Simulation summary

Crystal  Symmetry  Case  Theory  Remark  Result
Zn3PbTe4  Pm-3m  -  r2SCAN meta-GGA  -  V/N 26.6 Å³ per atom
Mg<sub>2</sub>Cd<sub>3</sub>Se<sub>3</sub>Te<sub>2</sub>  R3m  -3% biaxial strain parallel to (10-10)  DFT (PBEsol)  -  theoretical min. direct gap 0.208 eV
AsAl<sub>2</sub>CNO  R-3m  -  MACE-MPA-0+D3(BJ) (machine-learned potential)  -  elastic stiffness constant C<sub>44</sub> 71.26 GPa; Voigt-Reuss-Hill Poisson ratio ν<sub>VRH</sub> 0.323; longitudinal acoustic velocity (polycrystalline average) 7.991 km/s; aggregate shear-wave velocity V<sub>S</sub> 4.085 km/s; elastic Debye temperature θ<sub>D</sub> 605.1 K
Ag<sub>2</sub>CO<sub>3</sub>  P2<sub>1</sub>/m  +0.75% [100] uniaxial strain  DFT (PBEsol)  -  energy difference ΔE with respect to the unstrained lattice 0.003 meV atom⁻¹; stress along the uniaxial loading direction (positive for tension) 0.265 GPa
BaHfSe<sub>3</sub>  Amm2  -  HSE06 hybrid DFT  -  theoretical band-gap energy 0.84 eV
RuN<sub>3</sub>O<sub>3</sub>I  P6<sub>3</sub>mc  in the RuN<sub>3</sub>O<sub>3</sub>Br lattice  LAK  doubtful  conduction-band effective mass 6.75 m₀
Sn<sub>2</sub>P<sub>3</sub>O<sub>10</sub>  Cm  -  MACE-MPA-0 (machine-learned potential)  doubtful: it relaxed to a cell whose proportions differ from the given one's by over 8%  V/N 15.6 Å³ per atom
Sc<sub>4</sub>GaSeS<sub>2</sub>  P2/m  -  vdW-DF2  -  V/N 20.7 Å³ per atom
Cu<sub>8</sub>Ge  I4/mmm  +1% biaxial strain parallel to (001)  r2SCAN meta-GGA  -  strain along the (001) plane normal -1.393 %
NiN<sub>4</sub>H<sub>6</sub>O<sub>4</sub>  C2/m  at a pressure of 4 GPa  HSE06 hybrid DFT  -  theoretical band-gap energy 3.03 eV
Lu4AsTe3  Cmmm  at 1.5 GPa  HSE06 hybrid DFT  -  DOS near E<sub>F</sub> (about ±0.2 eV) 0.313 states/eV per atom
KBiSSe  Cm  -  HSE06 hybrid DFT  -  theoretical density 5.136 g cm⁻³; ⟨d<sub>NN</sub>⟩ 2.925 angstrom; cell parameter a 14.60 angstrom; unit-cell parameter b 8.399 angstrom; c-axis lattice parameter 9.006 angstrom; lattice angle β of the conventional cell 122.7 degrees